r²SCAN predicts that Sc on Si's site at the C core of the Frank partial of vacancy type in SiC [P63mc] (4H polytype, Burgers vector 1/4[0001], line along ⟨11-20⟩, fault plane (0001), lowest core structure found, one defect per 12.3 Å of line) has a nearest-neighbour distance of Sc in the bulk, charge state -1 of 2.11 Å and a q_Löwdin(Sc), bulk, defect charge -1 of 1.06 e.